Computed values

1. hydroxylated rutile SnO2(110), with 4.7 terminal OH and 4.7 bridging OH per nm², reaction O-H* + HfCl4 → O-HfCl3* + HCl (first ligand exchange), 1.29 nm² cell: transition-state theory on r2SCAN+rVV10 (remark: this method missed its lab check on barriers; a higher saddle may lie on the way; a more strongly bound state lies off this path; sensitive to the slab's thickness; the products lie above the transition state) log10 of the rate constant of crossing the barrier in s⁻¹ (from the adsorbed state, 100 °C) 3.1, log10 of the rate constant of crossing the barrier in s⁻¹ (from the adsorbed state, 200 °C) 4.9, log10 of the rate constant of crossing the barrier in s⁻¹ (from the adsorbed state, 300 °C) 6.2, log10 of the rate constant of crossing the barrier in s⁻¹ (from the adsorbed state, 400 °C) 7.0
2. electron-impact fragmentation of CF$_{2}$I gas into the cation CFI⁺ and the atomic anion F⁻: r2SCAN-D4//ωB97X-D3(BJ) (remark: not checked against measurements) thermochemical threshold energy at 0 K 10.18 eV
3. slab model of the monoclinic Hf$_{0.5}$Zr$_{0.5}$O$_{2}$ (001) surface (P21/c, free-standing, 2 cation layers), Hf and Zr in alternate planes, bare: r2SCAN+rVV10 (remark: the same calculation in HSE06 missed its lab check; it may have no barrier to the lower form; only metastable; the k-mesh can miss a band edge) ionisation energy (from the bulk band edge, face with the higher vacuum level) 7.37 eV, ionisation energy (from the bulk band edge, face with the lower vacuum level) 7.28 eV
4. single Re atom on free-standing graphene with a six-atom vacancy (one ring removed) whose 6 edge atoms are each terminated by one F: RPBE on r2SCAN+rVV10 geometries (remark: the same calculation in r2SCAN+rVV10 missed its lab check; a lower state that displaces an atom of the sheet isn't counted) energy relative to an adatom on the pristine sheet (at its deepest site) -0.55 eV